DFT results

AlFe2Zr2 (space group No. 71), uniaxially strained by +1.5% along [100] | r²SCAN | lattice constant a: 4.141 Å | lattice constant b: 5.142 Å | lattice constant c: 7.601 Å | density: 6.590 g/cm³ | mean distance to the nearest neighbour: 2.420 Å | shortest distance from Al to its first shell of neighbours: 2.568 Å
Ba2I6KTl (space group No. 146) | PET-MAD-S 1.6 (machine-learned potential) | volume: 52.3 Å³/atom
Ag4BaCa3Sn4 (space group No. 5) | GGA-PBEsol | formation energy: -0.55 eV/atom
Hg3SSeTe2Zn (space group No. 38) | HSE06 | mean electron effective mass: 0.04 m_e
GePb2Sn2 (space group No. 166) | HSE06 | volume: 35.1 Å³/atom
TiMo2Ni9 (space group Fmmm) | HSEsol | calculated band gap: 0.00 eV
FrNbSe4Tl2 (space group No. 121) | r²SCAN+D3(BJ)-ATM | static dielectric constant: 14.1
Cu4Hg (space group No. 87) | r²SCAN | density of states within about 0.2 eV of the Fermi level: 0.273 states/eV per atom